When Pt/Re/Ru(0001) at 0 °C is calculated with RPBE, the lowest ΔE for place exchange with the second layer is 0.27 eV. We ran VASP (RPBE) on Ag<sub>3</sub>Pd on Ag(111) at 50 °C and found that its lowest ΔE for place exchange with the second layer is -0.25 eV, its metal–CO stretching frequency for on-top CO is 422 cm^-1, its desorption temperature is 273 K and its adsorbed CO coverage is 0.25 ML.